Calculated properties

Compound  Symmetry  Case  Theory  Cell volume per atom [A^3/atom]
NaMn$_2$O$_3$  No. 166  -  PBE+U  15.2
In$_4$GaAlN$_6$  No. 8  uniaxially strained by -2% along [001]  DFT-PBEsol  13.8